Simulation summary

Mg10Ga4H [I222, #23] (spin polarisation off) was studied in r2SCAN, where its mean atomic volume equals 19.0 A^3/atom.
Within r2SCAN, the (112) surface of Y2Pt4AlSi3 [P-4m2] (remark: on (112), with the saddle 0.64 eV below the gas) is found to have an energy barrier for dissociating gaseous H2S on the surface (r²SCAN) of 0.00 eV.